DFT results

a-SiOₓ (x = 1.75, Si₄₀O₇₀ model), one triplet O2 molecule by PBE0-D3(BJ) on r2SCAN+rVV10 geometries (remark: not checked against measurements; the glass is a bond-switching model; the search can miss sites where the gas takes an electron or reacts) => dissolution energy at the most favourable site (referenced to the free gas, negative for binding, 5-cell median) -0.24 eV
a-InGaZnO₄, one Ar atom by r2SCAN on r2SCAN+rVV10 geometries (remark: not checked against measurements; a learned potential made the glass) => dissolution energy at the most favourable site (referenced to the free gas, negative for binding, 5-cell median) 1.63 eV